Relaxed structures from a DFT study of Cu on Zn's site at the threading mixed (a+c) dislocation in ZnO (P63mc)

They can include metastable forms and reference structures, such as a clean host or a free molecule. Learned potentials proposed many of the starting structures, and made any amorphous part.

The defect in the dipole's cell (CuO336Zn335, net moment 1 μB), relaxed in r2SCAN:
672
Lattice="19.4025 -19.5811 2.2742 19.1206 19.5811 -3.3933 0 0 10.4225" pbc="T T T"
O 21.899 9.297 -1.956
O 17.096 12.108 -2.014
O 23.553 12.124 -1.986
O 15.594 14.996 -1.966
O 20.344 12.105 -1.928
Zn 28.379 7.468 -1.756
O 18.887 14.917 -1.826
O 22.129 14.927 -1.818
Zn 13.814 10.288 -1.664
Zn 26.737 10.242 -1.604
O 17.649 17.723 -1.615
O 20.866 17.715 -1.609
Zn 15.412 7.354 -1.514
Zn 15.457 13.076 -1.469
Zn 25.164 7.482 -1.412
Zn 17.021 10.212 -1.427
Zn 23.518 10.258 -1.382
Zn 25.184 13.055 -1.401
Zn 26.901 4.74 -1.347
Zn 18.696 7.417 -1.309
Zn 21.957 7.453 -1.274
Zn 20.28 10.227 -1.327
Zn 18.71 13.018 -1.303
Zn 21.958 13.04 -1.282
Zn 17.243 15.824 -1.189
Zn 20.523 4.663 -1.099
Zn 23.75 4.676 -1.135
Zn 20.51 15.824 -1.13
Zn 35.73 0.904 -0.985
Zn 28.89 2.08 -1.016
Zn 32.507 1.314 -0.943
Zn 25.757 1.908 -0.897
Zn 19.266 18.618 -0.899
Zn 19.36 1.901 -0.819
Zn 22.562 1.898 -0.827
Zn 30.669 -0.553 -0.744
O 32.884 4.808 -0.725
Zn 21.331 -0.893 -0.485
Zn 24.53 -0.892 -0.513
Zn 27.704 -0.842 -0.527
O 8.451 1.94 -0.518
O 11.653 1.885 -0.533
Zn 34.555 3.764 -0.459
O 7.217 4.705 -0.29
Zn 26.583 -3.669 -0.169
Zn 13.01 0.557 -0.217
O 31.694 -4.405 -0.137
O 10.551 4.624 -0.127
O 9.028 7.477 -0.086
Zn 29.869 -3.548 0.026
Zn 3.645 0.915 0.025
Zn 6.846 0.931 0.009
Zn 10.027 0.876 -0.002
O 29.967 4.756 0.08
O 10.694 10.32 0.055
Zn 28.382 -6.432 0.152
Zn 17.031 -3.747 0.15
Zn 5.581 3.732 0.241
O 12.306 7.387 0.168
O 28.281 7.519 0.211
Zn 8.832 3.713 0.304
O 13.867 10.307 0.333
O 13.957 4.405 0.353
Zn 7.362 6.54 0.433
O 26.667 10.289 0.364
Zn 31.616 -6.325 0.463
Zn 12.126 3.572 0.514
Cu 31.673 4.094 0.512
O 15.473 7.362 0.485
O 15.504 13.112 0.521
O 12.339 -4.738 0.64
O 26.893 4.706 0.621
Zn 10.595 6.468 0.602
Zn 29.96 6.636 0.638
O 25.131 7.481 0.557
O 17.056 10.231 0.561
O 23.486 10.281 0.591
O 25.123 13.111 0.573
Zn 15.58 -6.584 0.688
O 33.829 -1.734 0.671
O 18.723 7.404 0.678
O 21.956 7.443 0.703
O 20.282 10.241 0.653
O 18.72 13.053 0.681
O 21.932 13.08 0.696
O 10.74 -7.5 0.807
O 17.254 4.55 0.778
O 23.764 4.642 0.84
Zn 12.231 9.281 0.793
Zn 28.337 9.374 0.825
O 17.263 15.882 0.801
Zn 33.326 -3.648 0.867
O 20.543 4.62 0.886
Zn 13.825 6.327 0.937
O 20.49 15.88 0.854
Zn 14.043 -3.942 1.044
O 35.759 0.995 1
O 32.579 1.332 1.03
O 28.957 1.961 0.953
Zn 13.796 12.2 0.958
O 25.796 1.852 1.086
Zn 26.787 6.595 1.105
Zn 15.398 9.266 1.071
Zn 25.126 9.35 1.139
O 19.233 18.684 1.081
O 7.591 -7.478 1.193
Zn 12.42 -6.6 1.225
O 9.294 -4.694 1.214
O 30.613 -0.566 1.206
O 16.169 1.719 1.185
O 19.381 1.829 1.167
O 22.59 1.844 1.156
Zn 28.53 3.835 1.181
Zn 17.065 12.103 1.205
Zn 15.56 14.949 1.243
Zn 17.078 6.472 1.255
Zn 23.588 6.535 1.332
Zn 18.656 9.296 1.252
Zn 21.91 9.323 1.278
Zn 20.333 12.102 1.302
Zn 23.563 12.129 1.252
Zn 10.819 -9.352 1.411
O 27.717 -0.929 1.444
Zn 35.487 -0.929 1.399
Zn 15.585 3.625 1.358
Zn 20.35 6.522 1.379
Zn 18.869 14.887 1.396
Zn 22.116 14.906 1.414
O 6.196 -4.641 1.473
O 11.33 -1.953 1.517
O 21.349 -0.963 1.498
O 24.556 -0.957 1.468
Zn 25.395 3.741 1.488
O 34.48 3.888 1.504
O 14.928 -1.372 1.558
O 18.127 -1.022 1.561
Zn 32.495 -0.643 1.576
Zn 18.906 3.725 1.557
Zn 22.175 3.735 1.585
Zn 17.634 17.661 1.609
Zn 20.844 17.676 1.619
Zn 9.249 -6.58 1.708
O 4.958 -1.836 1.749
O 8.164 -1.827 1.657
O 12.967 0.585 1.738
Zn 10.943 -3.842 1.766
O 23.359 -3.753 1.784
O 26.625 -3.75 1.823
Zn 27.456 0.998 1.794
Zn 30.705 1.528 1.777
Zn 34.234 1.959 1.801
O 20.138 -3.761 1.864
Zn 17.826 0.905 1.929
Zn 21.001 0.945 1.901
Zn 24.218 0.952 1.865
O 20.122 -14.895 2.037
O 23.348 -14.885 1.957
O 21.905 -6.548 2.035
O 25.149 -6.538 2.007
O 29.959 -3.652 2.03
O 3.669 0.958 2.006
O 6.874 0.981 1.988
O 10.046 0.951 1.97
O 21.895 -12.118 2.114
O 25.144 -12.098 2.082
O 23.568 -9.327 2.101
O 26.833 -9.3 2.141
O 28.423 -6.475 2.14
O 16.969 -3.882 2.111
Zn 7.819 -3.717 2.09
Zn 14.852 0.634 2.107
O 16.958 -14.834 2.249
O 20.339 -9.344 2.213
O 18.694 -6.592 2.23
Zn 4.624 -3.724 2.229
Zn 22.97 -1.852 2.212
Zn 26.17 -1.844 2.207
Zn 29.402 -1.722 2.169
O 5.604 3.779 2.226
Zn 19.836 -18.694 2.339
O 18.686 -12.096 2.29
Zn 19.772 -1.859 2.275
Zn 13.053 -1.462 2.34
Zn 9.825 -0.975 2.344
O 31.306 3.673 2.265
O 8.874 3.78 2.295
Zn 16.589 -1.971 2.375
Zn 6.582 -0.923 2.427
O 7.384 6.579 2.416
Zn 21.757 -15.88 2.543
O 17.115 -9.33 2.49
O 31.678 -6.328 2.467
Zn 21.772 -4.646 2.528
Zn 24.992 -4.629 2.497
Zn 3.357 -0.939 2.474
O 12.208 3.674 2.518
O 15.48 -12.073 2.628
Zn 28.285 -4.546 2.615
Zn 33.012 4.645 2.594
O 10.636 6.504 2.59
O 29.851 6.537 2.604
Zn 18.565 -15.905 2.667
Zn 23.532 -13.058 2.677
Zn 25.201 -10.234 2.733
Zn 23.54 -7.444 2.677
Zn 26.781 -7.404 2.715
O 15.49 -6.544 2.652
Zn 18.634 -4.694 2.71
Zn 11.73 1.739 2.685
Zn 2.069 1.851 2.731
Zn 5.277 1.882 2.702
Zn 8.488 1.873 2.713
Zn 20.319 -13.081 2.776
Zn 21.981 -10.269 2.775
Zn 28.439 -10.226 2.835
Zn 20.352 -7.473 2.797
O 12.274 9.283 2.789
O 28.26 9.316 2.793
O 13.92 -9.301 2.91
Zn 30.03 -7.354 2.914
O 13.844 -3.668 2.896
O 33.403 -3.577 2.875
Zn 7.233 4.675 2.934
O 13.88 6.324 2.941
Zn 17.145 -13.042 3.027
Zn 18.78 -10.259 2.968
Zn 31.587 -4.403 3.044
O 13.852 12.195 2.96
O 12.313 -12.034 3.118
Zn 17.166 -7.468 3.093
Zn 10.532 4.581 3.083
O 26.703 6.516 3.075
Zn 9.004 7.472 3.133
O 15.44 9.247 3.067
O 25.081 9.312 3.109
O 12.329 -6.506 3.193
Zn 15.506 -4.655 3.199
O 28.348 3.692 3.15
O 17.111 6.432 3.246
O 18.673 9.278 3.236
O 17.095 12.109 3.197
O 23.552 12.125 3.225
O 15.593 14.997 3.246
Zn 15.593 -10.243 3.318
Zn 30.014 4.719 3.302
O 23.541 6.479 3.307
O 21.897 9.298 3.255
Zn 10.652 10.328 3.269
O 20.343 12.105 3.283
O 10.729 -9.28 3.378
O 35.458 -0.862 3.378
O 15.647 3.547 3.365
O 20.343 6.477 3.36
Zn 12.241 7.376 3.375
O 18.887 14.917 3.385
O 22.129 14.927 3.393
Zn 13.987 -12.985 3.478
O 32.422 -0.61 3.541
O 25.295 3.649 3.463
O 18.91 3.657 3.548
Zn 13.842 4.403 3.533
Zn 28.361 7.487 3.47
Zn 13.814 10.289 3.548
Zn 14.006 -7.461 3.559
O 22.129 3.661 3.567
Zn 26.731 10.248 3.608
O 17.649 17.723 3.595
O 20.866 17.715 3.602
O 9.161 -6.502 3.676
O 10.803 -3.703 3.73
Zn 15.412 7.354 3.697
Zn 15.457 13.077 3.743
Zn 12.411 -10.201 3.778
O 24.147 0.863 3.847
O 27.364 0.897 3.783
O 30.616 1.347 3.759
O 34.224 2.083 3.775
Zn 25.158 7.482 3.798
Zn 17.02 10.213 3.784
Zn 23.516 10.259 3.829
Zn 25.182 13.057 3.811
Zn 12.509 -4.673 3.889
Zn 33.818 -1.866 3.879
O 17.784 0.832 3.906
O 20.954 0.865 3.881
Zn 26.887 4.737 3.875
Zn 18.695 7.418 3.903
Zn 21.955 7.454 3.937
Zn 20.279 10.228 3.884
Zn 18.71 13.018 3.909
Zn 21.957 13.04 3.929
Zn 17.214 4.603 3.987
Zn 17.243 15.824 4.023
Zn 10.837 -7.447 4.054
O 7.73 -3.635 4.062
O 14.773 0.58 4.068
Zn 20.52 4.663 4.111
Zn 23.743 4.677 4.076
Zn 20.51 15.824 4.081
O 4.57 -3.661 4.207
O 22.921 -1.924 4.191
O 26.127 -1.922 4.187
O 29.313 -1.879 4.159
Zn 35.742 0.896 4.229
Zn 32.55 1.263 4.249
Zn 28.886 2.088 4.194
O 19.855 -18.64 4.321
O 19.719 -1.934 4.254
O 12.964 -1.324 4.304
O 9.734 -0.882 4.332
Zn 25.757 1.909 4.311
Zn 19.265 18.618 4.314
Zn 7.633 -7.46 4.438
O 16.589 -2.1 4.352
O 6.511 -0.847 4.408
Zn 16.153 1.854 4.395
Zn 19.36 1.901 4.392
Zn 22.562 1.898 4.383
O 21.764 -15.833 4.524
Zn 9.327 -4.718 4.462
O 21.712 -4.692 4.503
O 24.962 -4.671 4.481
O 3.307 -0.875 4.454
Zn 30.657 -0.536 4.462
O 32.891 4.748 4.536
O 18.549 -15.836 4.644
O 28.293 -4.597 4.615
O 23.533 -13.023 4.656
O 21.955 -10.251 4.749
O 25.205 -10.218 4.714
O 23.515 -7.453 4.655
O 26.794 -7.413 4.702
O 18.537 -4.756 4.678
Zn 6.193 -4.659 4.712
Zn 21.33 -0.893 4.726
Zn 24.529 -0.893 4.698
Zn 27.7 -0.846 4.684
O 2.022 1.908 4.709
O 5.234 1.937 4.681
O 8.452 1.94 4.693
O 11.653 1.885 4.678
O 20.296 -13.042 4.751
O 28.47 -10.211 4.824
O 20.29 -7.487 4.767
Zn 11.25 -2.074 4.758
Zn 14.895 -1.297 4.79
Zn 18.111 -0.913 4.784
Zn 34.592 3.745 4.763
O 18.725 -10.251 4.937
O 30.085 -7.358 4.915
Zn 8.126 -1.877 4.887
O 7.218 4.706 4.921
O 17.09 -13.003 4.992
Zn 23.338 -3.688 5.011
Zn 26.582 -3.671 5.043
Zn 4.931 -1.872 4.979
Zn 13.009 0.557 4.994
Zn 18.279 -17.741 5.09
O 17.072 -7.509 5.061
O 31.694 -4.403 5.075
Zn 20.14 -3.681 5.097
O 10.551 4.625 5.084
O 9.029 7.478 5.126
Zn 23.387 -14.916 5.189
Zn 25.134 -6.486 5.238
O 15.347 -4.77 5.153
Zn 29.87 -3.544 5.235
Zn 3.647 0.914 5.237
Zn 6.846 0.93 5.22
Zn 10.027 0.876 5.209
Zn 20.185 -14.934 5.273
Zn 25.152 -12.099 5.312
O 15.506 -10.269 5.285
Zn 23.578 -9.301 5.335
Zn 21.914 -6.495 5.271
O 29.875 4.764 5.258
O 10.694 10.32 5.266
O 13.883 -13.043 5.448
Zn 21.932 -12.123 5.352
Zn 26.816 -9.277 5.367
Zn 28.383 -6.431 5.363
Zn 17.031 -3.747 5.362
O 12.306 7.387 5.379
O 28.277 7.524 5.435
Zn 17.046 -14.897 5.482
Zn 18.754 -12.116 5.534
Zn 20.378 -9.322 5.454
O 13.895 -7.516 5.524
Zn 18.734 -6.539 5.475
Zn 5.583 3.732 5.452
Zn 8.833 3.714 5.516
O 13.867 10.308 5.544
Zn 31.566 3.938 5.627
O 13.957 4.405 5.564
Zn 7.362 6.541 5.644
O 26.666 10.291 5.577
O 12.316 -10.262 5.743
Zn 17.182 -9.345 5.733
Zn 31.616 -6.324 5.674
Zn 12.126 3.572 5.726
O 15.472 7.363 5.697
O 15.503 13.115 5.733
O 26.863 4.706 5.841
Zn 10.595 6.469 5.813
O 25.123 7.484 5.766
O 17.055 10.232 5.773
O 23.484 10.283 5.803
O 25.123 13.112 5.785
Zn 15.572 -12.131 5.875
Zn 15.58 -6.581 5.899
O 12.341 -4.734 5.851
O 33.829 -1.731 5.88
Zn 29.949 6.619 5.864
O 18.721 7.405 5.889
O 21.953 7.444 5.914
O 20.281 10.243 5.864
O 18.719 13.055 5.892
O 21.931 13.081 5.907
O 10.739 -7.495 6.019
O 17.252 4.55 5.99
Zn 12.231 9.281 6.004
Zn 28.337 9.379 6.041
O 17.263 15.884 6.013
Zn 33.325 -3.645 6.079
O 20.537 4.62 6.097
O 23.75 4.644 6.051
Zn 13.825 6.327 6.148
O 20.49 15.881 6.065
Zn 14.006 -9.355 6.159
O 35.752 0.995 6.213
O 32.571 1.342 6.217
O 28.958 1.976 6.167
Zn 13.796 12.201 6.17
Zn 14.044 -3.936 6.258
O 25.793 1.85 6.296
Zn 26.777 6.597 6.313
Zn 15.398 9.267 6.282
O 19.233 18.685 6.293
Zn 12.413 -12.103 6.366
O 7.589 -7.473 6.404
Zn 12.42 -6.596 6.436
O 9.293 -4.692 6.426
O 30.618 -0.575 6.414
O 16.169 1.718 6.397
O 19.38 1.829 6.378
O 22.589 1.844 6.367
Zn 28.504 3.85 6.417
Zn 25.124 9.352 6.351
Zn 17.064 12.105 6.416
Zn 17.076 6.472 6.467
Zn 23.584 6.537 6.545
Zn 18.655 9.297 6.463
Zn 21.909 9.324 6.49
Zn 20.332 12.103 6.513
Zn 23.563 12.13 6.464
Zn 15.558 14.954 6.453
Zn 10.814 -9.345 6.622
Zn 35.489 -0.93 6.613
Zn 15.583 3.625 6.569
Zn 20.348 6.522 6.59
Zn 18.868 14.888 6.608
Zn 22.115 14.907 6.625
O 6.195 -4.639 6.684
O 11.329 -1.952 6.729
O 21.349 -0.965 6.71
O 24.556 -0.959 6.679
O 27.72 -0.928 6.655
Zn 25.372 3.736 6.701
O 34.53 3.87 6.716
O 14.926 -1.375 6.769
O 18.126 -1.023 6.773
Zn 32.5 -0.642 6.794
Zn 18.903 3.724 6.769
Zn 22.166 3.733 6.797
Zn 17.634 17.664 6.822
Zn 20.844 17.677 6.83
Zn 9.248 -6.577 6.92
O 8.163 -1.826 6.868
O 12.967 0.585 6.949
Zn 10.943 -3.84 6.977
O 23.358 -3.754 6.995
O 26.625 -3.749 7.034
O 4.958 -1.836 6.96
Zn 27.454 0.998 7.001
Zn 30.692 1.481 6.993
Zn 34.219 1.954 7.023
O 18.225 -17.673 7.066
O 20.137 -3.762 7.076
Zn 17.826 0.903 7.14
Zn 21 0.943 7.112
Zn 24.216 0.949 7.076
O 20.129 -14.894 7.246
O 23.351 -14.885 7.167
O 21.905 -6.548 7.246
O 25.149 -6.537 7.218
O 29.96 -3.652 7.24
O 3.668 0.958 7.218
O 6.874 0.981 7.2
O 10.046 0.951 7.181
O 21.895 -12.118 7.325
O 25.145 -12.097 7.293
O 23.568 -9.327 7.312
O 16.967 -3.884 7.323
Zn 7.818 -3.715 7.301
Zn 14.852 0.633 7.318
O 16.968 -14.836 7.447
O 20.338 -9.345 7.424
O 26.833 -9.3 7.353
O 18.692 -6.595 7.442
O 28.423 -6.475 7.351
Zn 4.623 -3.723 7.441
Zn 22.97 -1.853 7.423
Zn 26.171 -1.843 7.42
Zn 29.4 -1.725 7.384
O 5.606 3.779 7.438
O 18.685 -12.099 7.501
Zn 19.771 -1.86 7.487
O 31.397 3.646 7.476
O 8.875 3.78 7.506
Zn 19.842 -18.697 7.552
Zn 16.588 -1.974 7.587
Zn 13.051 -1.459 7.551
Zn 9.824 -0.975 7.556
Zn 6.581 -0.922 7.638
O 7.385 6.579 7.627
O 17.111 -9.336 7.701
O 31.678 -6.326 7.678
Zn 21.772 -4.647 7.739
Zn 24.992 -4.629 7.709
Zn 3.356 -0.939 7.685
O 12.209 3.674 7.73
Zn 21.761 -15.881 7.754
O 15.479 -12.085 7.84
Zn 28.286 -4.547 7.827
Zn 33.057 4.646 7.762
O 10.637 6.504 7.801
O 29.874 6.497 7.832
Zn 18.573 -15.904 7.874
Zn 23.533 -13.058 7.888
Zn 25.201 -10.234 7.944
Zn 23.539 -7.443 7.889
Zn 26.781 -7.404 7.926
O 15.488 -6.549 7.864
Zn 18.633 -4.696 7.921
Zn 11.73 1.74 7.897
Zn 2.068 1.851 7.942
Zn 5.276 1.882 7.913
Zn 8.488 1.873 7.925
Zn 20.32 -13.081 7.987
Zn 21.981 -10.268 7.986
Zn 28.439 -10.226 8.046
Zn 20.351 -7.474 8.009
O 12.274 9.283 8.001
O 28.266 9.305 8.007
O 13.916 -9.311 8.124
Zn 30.03 -7.354 8.125
O 13.845 -3.67 8.11
O 33.402 -3.571 8.088
Zn 7.234 4.675 8.146
Zn 17.147 -13.049 8.24
Zn 18.779 -10.261 8.178
O 13.88 6.324 8.152
O 13.853 12.194 8.171
O 12.303 -12.055 8.33
Zn 17.164 -7.473 8.304
Zn 31.587 -4.402 8.256
Zn 10.533 4.581 8.295
O 26.707 6.518 8.282
Zn 9.004 7.472 8.344
O 15.44 9.247 8.279
O 25.083 9.311 8.32
O 12.33 -6.51 8.404
Zn 15.504 -4.66 8.411
O 28.4 3.718 8.391
O 18.674 9.277 8.448
Zn 15.591 -10.253 8.53
Zn 30.119 4.666 8.532
O 17.112 6.431 8.457
O 23.546 6.479 8.52
Zn 10.652 10.328 8.48
O 10.731 -9.284 8.589
O 35.46 -0.859 8.59
O 15.648 3.547 8.577
O 20.345 6.477 8.571
Zn 12.241 7.376 8.587
Zn 13.983 -13.004 8.675
O 25.308 3.652 8.677
Zn 13.843 4.403 8.744
Zn 14.004 -7.469 8.77
O 32.432 -0.587 8.755
O 18.912 3.658 8.76
O 22.134 3.662 8.78
O 9.162 -6.504 8.889
O 10.803 -3.704 8.941
Zn 12.408 -10.219 8.988
O 27.362 0.899 8.988
O 30.594 1.313 8.955
O 34.205 2.087 8.997
Zn 12.508 -4.676 9.1
Zn 33.817 -1.856 9.093
O 17.785 0.832 9.117
O 20.954 0.866 9.092
O 24.147 0.864 9.058
Zn 17.215 4.603 9.198
Zn 10.839 -7.451 9.265
O 7.731 -3.635 9.274
O 14.773 0.579 9.279
O 4.57 -3.66 9.418
O 22.922 -1.923 9.403
O 26.13 -1.92 9.398
O 29.313 -1.884 9.372
O 19.853 -18.641 9.534
O 19.72 -1.934 9.465
O 12.965 -1.324 9.515
O 9.734 -0.882 9.543
Zn 7.632 -7.458 9.65
O 16.589 -2.1 9.564
O 6.511 -0.847 9.62
Zn 16.153 1.853 9.606
O 21.77 -15.834 9.735
Zn 9.327 -4.719 9.673
O 21.713 -4.691 9.714
O 24.963 -4.669 9.692
O 3.307 -0.875 9.665
O 28.292 -4.599 9.826
O 18.563 -15.837 9.851
O 23.535 -13.023 9.867
O 25.205 -10.217 9.925
O 23.516 -7.452 9.866
O 26.794 -7.413 9.913
O 18.538 -4.755 9.889
Zn 6.193 -4.658 9.924
O 2.019 1.909 9.92
O 5.233 1.938 9.893
O 20.3 -13.042 9.962
O 21.956 -10.251 9.96
O 28.47 -10.211 10.035
O 20.291 -7.486 9.978
Zn 11.25 -2.074 9.969
Zn 14.895 -1.298 10.002
Zn 18.111 -0.913 9.995
O 18.727 -10.25 10.147
O 30.085 -7.359 10.126
Zn 8.126 -1.877 10.098
O 17.098 -13.004 10.206
Zn 23.338 -3.687 10.222
Zn 4.931 -1.871 10.191
Zn 18.274 -17.739 10.298
O 17.073 -7.508 10.271
Zn 20.14 -3.681 10.308
Zn 23.39 -14.916 10.401
Zn 25.135 -6.485 10.449
O 15.348 -4.772 10.365
Zn 20.194 -14.934 10.486
Zn 25.153 -12.099 10.523
O 15.51 -10.269 10.496
Zn 23.579 -9.3 10.546
Zn 21.915 -6.494 10.482
O 13.892 -13.04 10.635
Zn 21.935 -12.121 10.563
Zn 26.816 -9.277 10.579
Zn 17.073 -14.896 10.706
Zn 18.759 -12.114 10.745
Zn 20.38 -9.32 10.665
O 13.896 -7.518 10.735
Zn 18.735 -6.538 10.686
Zn 17.184 -9.344 10.945
O 12.319 -10.271 10.954
Zn 15.575 -12.132 11.084
Zn 14.006 -9.359 11.367
Zn 12.427 -12.116 11.575
O 18.219 -17.67 12.275
